Simulation summary

Compound, Symmetry, Method, Remark, Atomic volume [Å³/atom]
Cr₂MnTeO₈, #65, MACE-MPA-0 (machine-learned potential), not the ground state, 10.7